First-principles data

Q: What does PET-OMat-S (machine-learned potential) give for CaAu2SiGe (Fmm2)?
A: The energy of mixing ΔE_mix (reference states: CaAu₂Ge₂ and CaAu₂Si₂, both in space group I4/mmm) is -1.876 meV per atom.